DFT results

DFT (r2SCAN) predicts that Co$_{2}$PdPtGe$_{2}$ (space group P4mm) has a mean net atomic charge of Co from Bader analysis of 0.11 e, a mean net atomic charge of Pd from Bader analysis of -0.17 e, a mean net atomic charge of Pt from Bader analysis of -0.54 e and a mean net atomic charge of Ge from Bader analysis of 0.25 e. DFT (r2SCAN) predicts that K6TiF12 (space group R-3) has a mean net atomic charge of K from Bader analysis of 0.90 e, a mean net atomic charge of Ti from Bader analysis of 2.55 e and a mean net atomic charge of F from Bader analysis of -0.66 e. r²SCAN+U predicts that MgCo$_{3}$O$_{6}$ (space group C2) has a mean net atomic charge of Mg from Bader analysis of 1.78 e, a mean net atomic charge of Co from Bader analysis of 1.55 e and a mean net atomic charge of O from Bader analysis of -1.07 e. DFT (r2SCAN) predicts that BaAu$_{11}$Zn (space group C2/m) has a mean net atomic charge of Ba from Bader analysis of 1.41 e, a mean net atomic charge of Au from Bader analysis of -0.19 e and a mean net atomic charge of Zn from Bader analysis of 0.65 e. r²SCAN+rVV10 gives MgCl$_{2}$·10H$_{2}$O (space group C2/m) a mean net atomic charge of Mg from Bader analysis of 1.78 e, a mean net atomic charge of O from Bader analysis of -1.27 e, a mean net atomic charge of H from Bader analysis of 0.62 e and a mean net atomic charge of Cl from Bader analysis of -0.75 e. r²SCAN+rVV10 gives C32H22O2 (space group P-1) a mean net atomic charge of C from Bader analysis of 0.04 e, a mean net atomic charge of H from Bader analysis of 0.05 e and a mean net atomic charge of O from Bader analysis of -1.19 e. DFT (r2SCAN) predicts that Rb$_{3}$NdAc$_{2}$O$_{6}$ (space group C2/m) has a mean net atomic charge of Rb from Bader analysis of 0.80 e, a mean net atomic charge of Nd from Bader analysis of 2.11 e, a mean net atomic charge of Ac from Bader analysis of 2.17 e and a mean net atomic charge of O from Bader analysis of -1.48 e. DFT (r2SCAN) gives Cs$_{3}$BiV$_{2}$O$_{8}$ (space group P$\bar{3}$m1) a mean net atomic charge of Cs from Bader analysis of 0.87 e, a mean net atomic charge of Bi from Bader analysis of 2.09 e, a mean net atomic charge of V from Bader analysis of 2.22 e and a mean net atomic charge of O from Bader analysis of -1.14 e. DFT (r2SCAN) gives Mg$_{14}$CuSb (space group P$\bar{6}$m2) a mean net atomic charge of Cu from Bader analysis of -2.88 e and a mean net atomic charge of Sb from Bader analysis of -2.71 e. r²SCAN+rVV10 predicts that KHgF (space group P4/nmm) has a mean net atomic charge of K from Bader analysis of 0.86 e, a mean net atomic charge of Hg from Bader analysis of 0.00 e and a mean net atomic charge of F from Bader analysis of -0.86 e. r²SCAN+rVV10 predicts that TlPb2InCl8 (space group P2/m) has a mean net atomic charge of Tl from Bader analysis of 0.76 e, a mean net atomic charge of Pb from Bader analysis of 1.36 e, a mean net atomic charge of In from Bader analysis of 1.76 e and a mean net atomic charge of Cl from Bader analysis of -0.66 e. r²SCAN+U+rVV10 gives BiCrO$_{4}$ (space group P2/c) a mean net atomic charge of Bi from Bader analysis of 2.12 e, a mean net atomic charge of Cr from Bader analysis of 2.10 e and a mean net atomic charge of O from Bader analysis of -1.05 e. DFT (r2SCAN) predicts that La$_{3}$Pt$_{7}$Ag$_{2}$ (space group R$\bar{3}$m) has a mean net atomic charge of La from Bader analysis of 1.63 e, a mean net atomic charge of Pt from Bader analysis of -0.68 e and a mean net atomic charge of Ag from Bader analysis of -0.07 e. DFT (r2SCAN) gives V$_{8}$Rh (space group I4/mmm) a mean net atomic charge of V from Bader analysis of 0.20 e and a mean net atomic charge of Rh from Bader analysis of -1.56 e. r²SCAN+rVV10 predicts that Cs$_{2}$NpO$_{2}$S$_{2}$ (space group C2/m) has a mean net atomic charge of Cs from Bader analysis of 0.84 e, a mean net atomic charge of Np from Bader analysis of 2.48 e, a mean net atomic charge of O from Bader analysis of -0.99 e and a mean net atomic charge of S from Bader analysis of -1.09 e. DFT (r2SCAN) gives Sc$_{5}$Ir$_{4}$Ag (space group P4/mmm) a mean net atomic charge of Sc from Bader analysis of 1.62 e, a mean net atomic charge of Ir from Bader analysis of -1.74 e and a mean net atomic charge of Ag from Bader analysis of -1.12 e. DFT (r2SCAN) predicts that LaPdAl (space group Pnma) has a mean net atomic charge of La from Bader analysis of 1.34 e, a mean net atomic charge of Pd from Bader analysis of -2.01 e and a mean net atomic charge of Al from Bader analysis of 0.68 e. r²SCAN+U predicts that LaMoO$_{4}$ (space group Cmcm) has a mean net atomic charge of La from Bader analysis of 2.23 e, a mean net atomic charge of Mo from Bader analysis of 2.57 e and a mean net atomic charge of O from Bader analysis of -1.20 e. DFT (r2SCAN) predicts that Ni$_{6}$SnSb (space group Pmm2) has a mean net atomic charge of Ni from Bader analysis of -0.14 e, a mean net atomic charge of Sn from Bader analysis of 0.52 e and a mean net atomic charge of Sb from Bader analysis of 0.30 e. r²SCAN+rVV10 predicts that BaPdBi$_{2}$ (space group Cmmm) has a mean net atomic charge of Ba from Bader analysis of 1.24 e, a mean net atomic charge of Pd from Bader analysis of -0.65 e and a mean net atomic charge of Bi from Bader analysis of -0.30 e. r²SCAN+rVV10 predicts that Cs$_{2}$CeThSe$_{4}$ (space group P2/m) has a mean net atomic charge of Cs from Bader analysis of 0.74 e, a mean net atomic charge of Ce from Bader analysis of 1.72 e, a mean net atomic charge of Th from Bader analysis of 2.12 e and a mean net atomic charge of Se from Bader analysis of -1.33 e. DFT (r2SCAN) gives La2Pt3AgAs4 (space group P-4m2) a mean net atomic charge of La from Bader analysis of 1.68 e, a mean net atomic charge of Pt from Bader analysis of -0.81 e, a mean net atomic charge of Ag from Bader analysis of -0.03 e and a mean net atomic charge of As from Bader analysis of -0.23 e. DFT (r2SCAN) gives Cu$_{7}$Ag (space group C2/m) a mean net atomic charge of Cu from Bader analysis of 0.03 e and a mean net atomic charge of Ag from Bader analysis of -0.18 e. DFT (r2SCAN) gives Y2InAl2 (space group P4/mbm) a mean net atomic charge of Y from Bader analysis of 1.47 e, a mean net atomic charge of In from Bader analysis of -1.21 e and a mean net atomic charge of Al from Bader analysis of -0.87 e.